DFT results

HSE06 on r²SCAN+rVV10 geometries predicts that the nonpolar orthorhombic Pbcn polymorph of HfO₂ at an Ce cation fraction of 6.25% (in-plane lattice fixed to the polar phase's (001) plane at -3% biaxial strain, most stable orientation of this phase, one Hf₃₀Ce₂O₆₄ special quasirandom structure) (remark: not checked against measurements) has a relative energy (polar Pca2_1 film = 0) of -75.5 meV per formula unit.

HSE06 on r²SCAN+rVV10 geometries predicts that polar o-HfO₂ with 6.25% of the cations replaced by Si (in-plane lattice fixed to the polar phase's (001) plane at +1% biaxial strain, most stable orientation of this phase, one Hf₃₀Si₂O₆₄ special quasirandom structure) (remark: not checked against measurements; the polar phase is strongly distorted) has a relative energy (polar Pca2_1 film = 0) of -1.3 meV per formula unit.

HSE06 on r²SCAN+rVV10 geometries gives orthorhombic Pca2₁ HfO₂ (film constrained in plane to the (001) net of the polar phase, biaxially strained by +3%, in its own energetically favored orientation) (remark: not checked against measurements) a relative energy (polar Pca2_1 film = 0) of -20.0 meV per formula unit.

LDA gives antipolar Pbca-HfO₂ with 3.12% of the host cations replaced by magnesium and 1.56% of the oxygen sites left vacant to compensate (in-plane lattice fixed to the polar phase's (111) plane at 0% biaxial strain, most stable orientation of this phase, one Hf₃₁MgO₆₃ special quasirandom structure) (remark: not checked against measurements) a relative energy (polar Pca2_1 film = 0) of -14.2 meV per formula unit.

LDA gives ZrO₂, o-phase, Pbca, antipolar (film constrained in plane to the (001) net of the polar phase, biaxially strained by -2%, in its own energetically favored orientation) (remark: not checked against measurements) a relative energy (polar Pca2_1 film = 0) of -43.2 meV per formula unit.

HSE06 on r²SCAN+rVV10 geometries predicts that Ti:HfO₂ in the antipolar Pbca phase, 6.25 cation% Ti (in-plane lattice fixed to the polar phase's (111) plane at 0% biaxial strain, most stable orientation of this phase, one Hf₃₀Ti₂O₆₄ special quasirandom structure) (remark: not checked against measurements) has a relative energy (polar Pca2_1 film = 0) of -10.4 meV per formula unit.

r²SCAN+rVV10 predicts that antipolar Pbca-ZrO₂ with 6.25% of the host cations replaced by yttrium and 1.56% of the oxygen sites left vacant to compensate (in-plane lattice fixed to the polar phase's (001) plane at -2% biaxial strain, most stable orientation of this phase, one Zr₃₀Y₂O₆₃ special quasirandom structure) (remark: not checked against measurements) has a relative energy (polar Pca2_1 film = 0) of -39.2 meV per formula unit.

GGA-PBEsol predicts that tetragonal (P42/nmc) ZrO2 with Al on 6.25% of the cation sites and compensating vacancies on 1.56% of the O sites (clamped to the polar phase's (001) plane at -2% biaxial strain, in its own lowest orientation, one quasi-random Zr30Al2O63 cell) (remark: the same calculation in r2SCAN+rVV10 missed its lab check) has a relative energy (polar Pca2_1 film = 0) of -8.3 meV per formula unit.

LDA gives tetragonal (P42/nmc) HfO2 with Ca on 3.12% of the cation sites and compensating vacancies on 1.56% of the O sites (clamped to the polar phase's (111) plane at +1% biaxial strain, in its own lowest orientation, one quasi-random Hf31CaO63 cell) (remark: the same calculation in r2SCAN+rVV10 missed its lab check; the tetragonal cell is distorted, and is tetragonal only on average) a relative energy (polar Pca2_1 film = 0) of 37.0 meV per formula unit.

HSE06 on r²SCAN+rVV10 geometries gives polar orthorhombic (Pca21) Hf0.5Zr0.5O2 with Ti on 6.25% of the cation sites (clamped to the polar phase's (111) plane at -3% biaxial strain, in its own lowest orientation, one quasi-random Hf15Zr15Ti2O64 cell) (remark: not checked against measurements) a relative energy (polar Pca2_1 film = 0) of -1.0 meV per formula unit.

r²SCAN+rVV10 gives Hf₀.₅Zr₀.₅O₂ with the monoclinic P21/c structure, Ga acceptors on 6.25% of the cation sublattice, O-site vacancies (1.56%) providing charge compensation (in-plane lattice fixed to the polar phase's (001) plane at 0% biaxial strain, most stable orientation of this phase, one Hf₁₅Zr₁₅Ga₂O₆₃ special quasirandom structure) (remark: not checked against measurements) a relative energy (polar Pca2_1 film = 0) of -25.2 meV per formula unit.

LDA predicts that antipolar Pbca-ZrO₂ with 6.25% of the host cations replaced by scandium and 1.56% of the oxygen sites left vacant to compensate (in-plane lattice fixed to the polar phase's (001) plane at 0% biaxial strain, most stable orientation of this phase, one Zr₃₀Sc₂O₆₃ special quasirandom structure) (remark: not checked against measurements) has a relative energy (polar Pca2_1 film = 0) of -9.0 meV per formula unit.

r²SCAN gives ZrO₂ (polar orthorhombic Pca2₁) doped with Gd on 6.25% of the cation sublattice and charge-balanced by vacancies on 1.56% of O sites (in-plane lattice fixed to the polar phase's (111) plane at +2% biaxial strain, most stable orientation of this phase, one Zr₃₀Gd₂O₆₃ special quasirandom structure) (remark: not checked against measurements) a relative energy (polar Pca2_1 film = 0) of 0.0 meV per formula unit.

r²SCAN predicts that tetragonal (P42/nmc) Hf0.5Zr0.5O2 with Gd on 6.25% of the cation sites and compensating vacancies on 1.56% of the O sites (clamped to the polar phase's (001) plane at +1% biaxial strain, in its own lowest orientation, one quasi-random Hf15Zr15Gd2O63 cell) (remark: the same calculation in r2SCAN+rVV10 missed its lab check; the tetragonal cell is distorted, and is tetragonal only on average) has a relative energy (polar Pca2_1 film = 0) of 26.8 meV per formula unit.

GGA-PBEsol gives Hf₀.₅Zr₀.₅O₂ (polar orthorhombic Pca2₁) doped with Al on 6.25% of the cation sublattice and charge-balanced by vacancies on 1.56% of O sites (in-plane lattice fixed to the polar phase's (001) plane at -2% biaxial strain, most stable orientation of this phase, one Hf₁₅Zr₁₅Al₂O₆₃ special quasirandom structure) (remark: not checked against measurements) a relative energy (polar Pca2_1 film = 0) of -18.5 meV per formula unit.

r²SCAN gives Ce:Hf₀.₅Zr₀.₅O₂ in the antipolar Pbca phase, 6.25 cation% Ce (in-plane lattice fixed to the polar phase's (001) plane at -1% biaxial strain, most stable orientation of this phase, one Hf₁₅Zr₁₅Ce₂O₆₄ special quasirandom structure) (remark: not checked against measurements) a relative energy (polar Pca2_1 film = 0) of -14.4 meV per formula unit.